Computed values

[r²SCAN+rVV10] ordered MgTe0.8Se0.2 (space group P3m1): highest mode slope = 8.1 cm-1/GPa, highest mode Gruneisen parameter = 1.03, least Gruneisen parameter of modes from 50 cm-1 = -1.2, bulk modulus = 40 GPa